Computed values

YRh3B2 [P6/mmm]
functional: DFT-r2SCAN
formation energy per atom: -0.77 eV atom⁻¹

LiO₃Pa [#221]
functional: DFT-r2SCAN
formation energy per atom: -3.10 eV atom⁻¹

Ba2Ni2Br [P-6m2]
functional: DFT-r2SCAN
formation energy per atom: -0.77 eV atom⁻¹

B1 manganese monoxide
functional: r2SCANh
formation energy per atom: -2.01 eV atom⁻¹
expt.: formation enthalpy -92 kcal/mol (manganosite, 298 K)

BCl₂Zr₂ [#166]
functional: rev-vdW-DF2
formation energy per atom: -1.53 eV atom⁻¹

NbSSe [#160], no spin
functional: DFT-PBE
formation energy per atom: -0.97 eV atom⁻¹

K₂Li₄O₃ [#139]
functional: r2SCAN+rVV10
formation energy per atom: -1.71 eV atom⁻¹

Ba₂NbO₇Y [#8]
functional: DFT-r2SCAN
formation energy per atom: -2.98 eV atom⁻¹

lithium hexafluorozirconate [#162]
functional: DFT-r2SCAN
formation energy per atom: -3.70 eV atom⁻¹

Hg₃O₅Si [#11]
functional: r2SCAN+rVV10
formation energy per atom: -1.26 eV atom⁻¹

Cd₂Cl₂S [#122]
functional: DFT-r2SCAN
formation energy per atom: -1.12 eV atom⁻¹

W5Ge3 [I4/mcm]
functional: DFT-r2SCAN
formation energy per atom: 0.23 eV atom⁻¹